{"formula": "Hf5MnZn4", "sg": "P4/mmm", "xc": "Meep, on r2SCAN", "wire-grid extinction ratio (ER) at λ = 365 nm [dB]": 34.4, "pass-axis transmittance of the wire grid at 365 nm [%]": 65}
{"formula": "GdTaB4", "sg": "P6/mmm", "xc": "Meep, on r2SCAN", "wire-grid extinction ratio (ER) at λ = 365 nm [dB]": 28.6, "pass-axis transmittance of the wire grid at 365 nm [%]": 65}
{"formula": "LiNb2O5", "sg": "Cc", "xc": "Meep, on r2SCAN with the gap of HSE06", "wire-grid extinction ratio (ER) at λ = 365 nm [dB]": 0.4, "pass-axis transmittance of the wire grid at 365 nm [%]": 94}
{"formula": "Y3CBi", "sg": "Pm-3m", "xc": "Meep, on r2SCAN", "wire-grid extinction ratio (ER) at λ = 365 nm [dB]": 24.0, "pass-axis transmittance of the wire grid at 365 nm [%]": 67}
{"formula": "Mn3O5(OH)", "sg": "Cm", "xc": "Meep, on r2SCAN with the gap of HSE06", "wire-grid extinction ratio (ER) at λ = 365 nm [dB]": 8.2, "pass-axis transmittance of the wire grid at 365 nm [%]": 81}
{"formula": "Sc5Se5S", "sg": "C2/m", "xc": "Meep, on r2SCAN", "wire-grid extinction ratio (ER) at λ = 365 nm [dB]": 16.4, "pass-axis transmittance of the wire grid at 365 nm [%]": 72}
{"formula": "Hf2NiAl3", "sg": "R-3m", "xc": "Meep, on r2SCAN", "wire-grid extinction ratio (ER) at λ = 365 nm [dB]": 28.7, "pass-axis transmittance of the wire grid at 365 nm [%]": 65}
{"formula": "Ni3Pt2B2", "sg": "C2/m", "xc": "Meep, on r2SCAN", "wire-grid extinction ratio (ER) at λ = 365 nm [dB]": 23.6, "pass-axis transmittance of the wire grid at 365 nm [%]": 65}
{"formula": "Sr2Cu3O5", "sg": "Immm", "xc": "Meep, on r2SCAN+U with the gap of HSE06", "wire-grid extinction ratio (ER) at λ = 365 nm [dB]": 14.6, "pass-axis transmittance of the wire grid at 365 nm [%]": 72}
{"formula": "IrSi", "sg": "P2_13", "xc": "Meep, on r2SCAN", "wire-grid extinction ratio (ER) at λ = 365 nm [dB]": 40.0, "pass-axis transmittance of the wire grid at 365 nm [%]": 62}
{"formula": "Ruddlesden–Popper Sr3V2O7", "xc": "Meep, on r2SCAN+U with the gap of HSE06", "wire-grid extinction ratio (ER) at λ = 365 nm [dB]": 0.2, "pass-axis transmittance of the wire grid at 365 nm [%]": 96}
{"formula": "NbTe5", "sg": "Cmcm", "xc": "Meep, on r2SCAN", "wire-grid extinction ratio (ER) at λ = 365 nm [dB]": 28.3, "pass-axis transmittance of the wire grid at 365 nm [%]": 65}
{"formula": "TbScGe", "sg": "I4/mmm", "xc": "Meep, on r2SCAN", "wire-grid extinction ratio (ER) at λ = 365 nm [dB]": 21.6, "pass-axis transmittance of the wire grid at 365 nm [%]": 65}
{"formula": "Cs2HgGeTe4", "sg": "I-42m", "xc": "Meep, on r2SCAN+rVV10 with the gap of HSE06", "wire-grid extinction ratio (ER) at λ = 365 nm [dB]": 13.1, "pass-axis transmittance of the wire grid at 365 nm [%]": 74}
{"formula": "double perovskite Ca2FeWO6", "sg": "P21/c", "xc": "Meep, on r2SCAN+U with the gap of HSE06", "wire-grid extinction ratio (ER) at λ = 365 nm [dB]": 0.8, "pass-axis transmittance of the wire grid at 365 nm [%]": 95}
{"formula": "Fe7Al3", "sg": "C2/m", "xc": "Meep, on r2SCAN", "wire-grid extinction ratio (ER) at λ = 365 nm [dB]": 24.9, "pass-axis transmittance of the wire grid at 365 nm [%]": 66}